| crystal | space group | system | functional | remark | formation energy per atom [eV per atom] |
|---|---|---|---|---|---|
| PdNiGe2 | Pmc2_1 | - | DFT-r2SCAN | - | -0.3 |
| Cs3NbAl2C3 | P-62m | - | DFT-PBE | - | 0.5 |
| ordered In0.5Ga0.5As0.5Sb0.5 | P3m1 | - | PET-OMat-S (machine-learned potential) | - | -0.1 |
| BaPbTi2O6 | Imm2 | - | DFT (LDA) | - | -3.1 |
| ordered Ga0.5Al0.5As | Cm | - | SevenNet-l3i5 (machine-learned potential) | - | -0.4 |
| ZrNi4As2 | P4_2/mnm | - | DFT-r2SCAN | doubtful: it includes the strain energy of another functional's geometry | -0.6 |
| NbSTe | R3m | atomically thin sheet, 1 layer | DFT (LDA) | doubtful: it includes the strain energy of another functional's geometry | -0.8 |
| PdPtGeSi | Pm | - | DFT-r2SCAN | doubtful: it includes the strain energy of another functional's geometry | -0.5 |